Simulation summary

BaAu$_{2}$AlSn intermetallic [Cmme, no. 67], point defect Ge$_\text{Sn}$, 1 of 6 replaced by r²SCAN => N(E) within ~0.4 eV of E$_{F}$ 0.439 states/eV per atom
La$_{2}$MnPt$_{3}$As$_{4}$ (lanthanum manganese platinum arsenide) [P-4m2, no. 115], point defect V$_\text{Pt}$ (q = 0) (4-fold site), 30 atoms/cell by OFR2 (remark: not the ground state) => N(E) within ~0.4 eV of E$_{F}$ 0.453 states/eV per atom, spin polarisation in the vicinity of the Fermi level -25.24 %, net spin magnetization integrated over the cell 11.6 μB, maximum local spin moment 3.606 μB
Sc$_{2}$Ni$_{3}$Si (scandium nickel silicide) [P6$_{3}$/mmc, no. 194], point defect V$_\text{Ni}$ (q = 0), 36 atoms/cell by LDA => N(E) within ~0.4 eV of E$_{F}$ 0.658 states/eV per atom
SrPd$_{2}$Ge$_{2}$ (strontium palladium germanide) [I4/mmm, no. 139], point defect Ta$_\text{Sr}$, 1 of 5 replaced by GGA-PBEsol => N(E) within ~0.4 eV of E$_{F}$ 0.543 states/eV per atom
ordered Sn$_{0.25}$Ge$_{0.75}$ [R-3m, no. 166] by r²SCAN => N(E) within ~0.4 eV of E$_{F}$ 0.050 states/eV per atom
Zr$_{4}$SnSe$_{5}$Te$_{5}$ [P3m1, no. 156], point defect Sn$_\text{Te}$ (q = 0) (site 4 of 5), 45 atoms/cell by r2SCAN+D3(BJ)-ATM => N(E) within ~0.4 eV of E$_{F}$ 0.305 states/eV per atom
Ca$_{20}$InHg$_{11}$ intermetallic [Cmm2, no. 35] by r2SCAN+SOC => N(E) within ~0.4 eV of E$_{F}$ 0.789 states/eV per atom
CoPt$_{3}$ intermetallic [I4/mmm, no. 139], point defect Zn$_\text{Co}$, 1 of 8 replaced by HISS => N(E) within ~0.4 eV of E$_{F}$ 0.490 states/eV per atom, spin polarisation in the vicinity of the Fermi level -44.06 %, net spin magnetization integrated over the cell 28.89 μB, maximum local spin moment 2.525 μB
fluorite-type PtIn$_{2}$, point defect Au$_\text{In}$, 1 of 16 replaced by vdW-DF-cx => N(E) within ~0.4 eV of E$_{F}$ 0.394 states/eV per atom
Ti6CuTeSe [P-6] by r2SCAN+SOC => N(E) within ~0.4 eV of E$_{F}$ 0.733 states/eV per atom, enthalpy of mixing ΔH$_{mix}$ from the P-62m end members Ti$_{6}$CuTe$_{2}$ and Ti$_{6}$CuSe$_{2}$ 6.540 meV per atom
LiRhGa2 [Fm-3m], neutral Li vacancy, 64-atom cell by r2SCAN+rVV10+SOC => N(E) within ~0.4 eV of E$_{F}$ 0.350 states/eV per atom
RuRhAl$_{12}$ intermetallic [Amm2, no. 38], point defect Rh$_\text{i}$ (q = 0), 28 atoms/cell by GGA-PBEsol => N(E) within ~0.4 eV of E$_{F}$ 0.336 states/eV per atom
Hf5ZrC2N4 [P-3m1], neutral Hf vacancy (site 1 of 3), 36-atom cell by HSE => N(E) within ~0.4 eV of E$_{F}$ 0.153 states/eV per atom
YRhAl$_{5}$ intermetallic [P4/mmm, no. 123], point defect He$_\text{i}$ (q = 0), 56 atoms/cell by vdW-DF3-opt2 (remark: doubtful) => N(E) within ~0.4 eV of E$_{F}$ 0.249 states/eV per atom
Hf$_{5}$Ta$_{2}$C$_{7}$ (hafnium tantalum carbide) [P-1, no. 2], point defect V$_\text{C}$ (q = 0) (next to 5 Hf and 1 Ta), 28 atoms/cell by HSE => N(E) within ~0.4 eV of E$_{F}$ 0.180 states/eV per atom
Hf$_{2}$TiCN$_{2}$ [P-3m1, no. 164], point defect N$_\text{C}$ (q = 0), 24 atoms/cell by optB88-vdW => N(E) within ~0.4 eV of E$_{F}$ 0.337 states/eV per atom
ZrCuGaGe [P4/nmm] by GGA-PBEsol => N(E) within ~0.4 eV of E$_{F}$ 0.470 states/eV per atom
HfZrTaSe$_{6}$ (hafnium zirconium tantalum selenide) [P3m1, no. 156] by r2SCAN+D3(BJ) => N(E) within ~0.4 eV of E$_{F}$ 0.267 states/eV per atom
full-Heusler HfNi$_{2}$Sn [Fm-3m, no. 225], point defect Ti$_\text{Hf}$, 1 of 8 replaced by HSE12 => N(E) within ~0.4 eV of E$_{F}$ 0.276 states/eV per atom
ScHCl [R-3m], W substituting for Sc, 1 in 8 by HSE06+D3(BJ) => N(E) within ~0.4 eV of E$_{F}$ 0.177 states/eV per atom
Cr3Si [Pm-3n], Co substituting for Cr, 1 in 24 by GGA-PBEsol => N(E) within ~0.4 eV of E$_{F}$ 0.772 states/eV per atom
vanadium(IV) telluride [P-6m2, no. 187], point defect Sb$_\text{Te}$ (site 1 of 4), doped with 12.5% antimony by MGGAC => N(E) within ~0.4 eV of E$_{F}$ 0.478 states/eV per atom, spin polarisation in the vicinity of the Fermi level 37.10 %, net spin magnetization integrated over the cell 4.806 μB, maximum local spin moment 1.743 μB
Ca2NiZn7 [P-4m2], neutral Ca vacancy, 30-atom cell by r2SCAN+rVV10 => N(E) within ~0.4 eV of E$_{F}$ 0.444 states/eV per atom
NbRh intermetallic [P4/mmm, no. 123], point defect Mo$_\text{Rh}$, 1 of 16 replaced by GGA-PBEsol => N(E) within ~0.4 eV of E$_{F}$ 0.887 states/eV per atom
Ti$_{4}$VAl$_{2}$C$_{3}$ (titanium vanadium aluminum carbide) [R-3m, no. 166], point defect Cl$_\text{C}$ (next to 3 Ti and 3 V), 1 of 12 replaced by HSE12s => N(E) within ~0.4 eV of E$_{F}$ 0.316 states/eV per atom
V$_{6}$MnIn intermetallic [Pm-3, no. 200], neutral vanadium on the Mn site, 32 atoms/cell by GGA-PBEsol => N(E) within ~0.4 eV of E$_{F}$ 1.024 states/eV per atom
PtNi$_{2}$Te$_{3}$Se$_{2}$S [P1, no. 1] by vdW-DF-cx => N(E) within ~0.4 eV of E$_{F}$ 0.465 states/eV per atom
Zr$_{5}$TaN$_{6}$ (zirconium tantalum nitride) [Pm, no. 6] by OFR2 => N(E) within ~0.4 eV of E$_{F}$ 0.322 states/eV per atom
Ti$_{5}$Ge$_{3}$ (titanium germanide) [P6$_{3}$/mcm, no. 193], point defect Co$_\text{Ge}$, 1 of 12 replaced by r²SCAN => N(E) within ~0.4 eV of E$_{F}$ 0.745 states/eV per atom
Y6PAs5 [C2/m], Sr substituting for Y (site 1 of 2), 1 in 18 by OFR2 => N(E) within ~0.4 eV of E$_{F}$ 0.159 states/eV per atom
MnGaGe [P4/nmm], Si substituting for Ga, 1 in 8 by HSE => N(E) within ~0.4 eV of E$_{F}$ 0.292 states/eV per atom, spin polarisation in the vicinity of the Fermi level -7.85 %, net spin magnetization integrated over the cell 30.56 μB, maximum local spin moment 4.033 μB
BaZn$_{2}$GeSi [I4mm, no. 107] by rev-vdW-DF2 => N(E) within ~0.4 eV of E$_{F}$ 0.196 states/eV per atom